DFT results

At the r²SCAN+rVV10 level, the Ruddlesden-Popper phase Sr5Sn4O13 (Cmc2_1 (No. 36), relaxed to zero stress, a ≤ b along the ideal RP parent axes) (remark: not checked against measurements) shows an average a-axis polar displacement of tin atoms of 0.002 Å, a site-averaged Sn polar displacement δb of 0.002 Å, an average polar displacement of Sn along c of 0.000 Å and an ionic polarisation (point-charge model, formal valences) of 1.4 μC cm⁻².